Simulation summary

According to DFT-PBEsol, Au18Pt2Pd13 (P1, #1) (close pair) has a N(E) within ~0.4 eV of EF of 0.794 states/eV per atom and a defect–defect interaction energy (negative if attractive) of 0.053 eV.
According to MGGAC, the As_Sn defect in SnTlFe2O6 (R3, #146) (1 in 4) has a maximum atom-resolved spin moment of 4.061 Bohr magnetons.
According to DFT-PBEsol, the (100) MoW4Nb surface (C2/m, #12) (7.8 Å film) has a specific surface energy of 3.8 J m⁻².
At the r2SCAN+rVV10 level, the Cr_Cu defect in CuAu I (1 in 16) shows a N(E) within ~0.4 eV of EF of 0.301 states/eV per atom, a spin polarization around the Fermi energy of 1.82 %, a net μ_spin per cell of 4.046 Bohr magnetons and a maximum atom-resolved spin moment of 3.749 Bohr magnetons.
At the SCAN+rVV10 level, the (100) surface of In2GaTe3 (I4/mmm) (8.6 Å film) shows a N(E) within ~0.2 eV of EF of 0.316 states/eV per atom.
At the DFT-PBEsol level, the (110) Al2NiPtCo2 surface (P4mm, #99) (5.9 Å film) shows an E_vac − EF of 5.0 eV.
According to DFT-PBEsol, the neutral C_i defect in In5RhYb (P4/mmm, #123) (28-atom cell, from the pure elements) has a formation energy of 2.2 eV.
According to SCAN, AcLaS4 (Cm) has an electron effective mass m* of 0.61 m₀.
At the r2SCAN+D3(BJ) level, the neutral Ti_V defect in VTiO3 (R32, #155) (40-atom cell, from the pure elements) shows a formation energy of -1.0 eV.
According to DFT (LDA), Zr4C2AsSe (P-6m2) has a N(E) within ~0.4 eV of EF of 0.405 states/eV per atom.
At the PET-OMat-S (machine-learned potential) level, Ru3Co4Cu (Cm) shows a mean atomic volume of 12 A^3/atom.
At the r2SCAN+D4 level, the (11-20) AlInBP3 surface (P3m1, #156) (7.4 Å film) shows an EA of 4.3 eV.